Calculated properties

Crystal  Case  Method  Remark  Angle of reflection θr of O relative to the normal [°]  θ_scat of reflected O (measured from the incident direction) [°]
freestanding monolayer h-BN  one impact of a neutral 5 eV O atom, incident along the normal, aimed at a point 0.1 Å from the highest B atom, on a line that passes 0.10 Å from B at the top and 1.38 Å from N at the top, slab at 0 K  r2SCAN molecular dynamics  not checked against measurements; one trajectory, not a mean  29  151